r2SCAN gives Zn<sub>3</sub>IrCa<sub>2</sub> [No. 194] a ΔE<sub>f</sub> of -0.44 eV/atom. r2SCAN gives Al<sub>12</sub>Ni<sub>6</sub>Ca [No. 166] a ΔE<sub>f</sub> of -0.45 eV/atom. r2SCAN gives Ir<sub>2</sub>CoTa [No. 123] a ΔE<sub>f</sub> of -0.54 eV/atom. r2SCAN gives PdZrMg [No. 189] a ΔE<sub>f</sub> of -0.46 eV/atom.